First-principles data

crystal, symmetry, theory, remark, excess enthalpy over a mechanical mixture of Cm Ge2Si3 and Cm C2Si3 [meV/atom]
GeCSi3, #8, GGA-PBEsol, doubtful: the cell and its end members may not have kept one structure, -12.38
Ge3CSi6, #8, AM05, doubtful: it includes the strain energy of another functional's geometry, 50.46